With DFT-LDA, we obtain for IrPt (space group Pmmn, No. 59) a cell volume per atom of 14.2 Å³ per atom.

With HSE06 hybrid DFT, we obtain for AlIn2PSb2 (space group P1, No. 1) a cell volume per atom of 29.6 Å³ per atom.

Calculations on Cu2GaInTe4 (space group I-42m, No. 121) with SCAN yield a cell volume per atom of 28.2 Å³ per atom.

With r2SCAN meta-GGA, we obtain for wolframite-type ScTaO4 (space group P2/c) (-0.75% biaxial strain in the (010) plane) a cell volume per atom of 11.6 Å³ per atom.